Crystal  Space group  Case  Method  Calculated band gap [eV]
LiGaAsI (11-20)  R3m  slab thickness = 12.4 Å  r²SCAN  1.37